DFT results

Ga3InTi2Ca [Fmm2, #42]; r²SCAN; mean In–neighbor distance (11 nearest neighbors) 2.971 Å